DFT results

linear response in PBEsol gives tetragonal Y$_2$AsTe$_3$ [P-4m2] a λ$_e$-ph of 0.34.
linear response in r2SCAN predicts that cubic Sr$_2$RhH$_6$ [Fm-3m] has a λ$_e$-ph of 0.20.